{"formula": "AuPt4Pd5", "sg": "P4/mmm", "xc": "r2SCAN", "ε_2^inter(3 eV)": 11, "ε_2^inter(5 eV)": 4.3}
{"formula": "K2Ag2SnSe4", "sg": "P2/c", "xc": "r²SCAN+rVV10", "⟨V_Bader⟩(K) [Å^3]": 22.0, "⟨V_Bader⟩(Ag) [Å^3]": 22.2, "⟨V_Bader⟩(Sn) [Å^3]": 20.2, "⟨V_Bader⟩(Se) [Å^3]": 34.7}